1. ordered Si0.375Ge0.625 in Cm: Tersoff (force field) ΔH_mix from the P63/mmc end members Si and Ge 8.275 meV atom⁻¹
2. SiGe7 in Cm: PET-OMat-S (machine-learned potential) ΔH_mix from the P63/mmc end members Si and Ge 10.05 meV atom⁻¹